Computed values

At the PBEsol level, HfZr₃O₈ (P-4m2) shows a cell volume per atom of 11.0 Å³ per atom. According to PBEsol, BaTiO₃ (Pm-3m) (using the SrTiO₃ cell parameters) has a G_H of 142.1 GPa, a modulus of elasticity (Hill average) of 355.9 GPa, a C11 of 423.9 GPa, a C12 of 147.5 GPa and a C44 of 144.7 GPa. Experimentally, unstrained BaTiO3 (cubic, Pm-3m) has a Young's modulus of 120 GPa (ceramic, above Tc), a C11 of 214 GPa, a C12 of 140 GPa and a C44 of 119 GPa. Experimentally, unstrained BaTiO3 (tetragonal, P4mm) has a shear modulus of 67 GPa (polycrystal, 293 K). According to PBEsol, Na₂InScO₄ (P-3m1) (remark: doubtful) has a hole conductivity effective mass (directional harmonic mean) of 1.252 mₑ. At the PBEsol level, NaCu3HfSe4 (P-43m) shows an E_form of -0.64 eV per atom.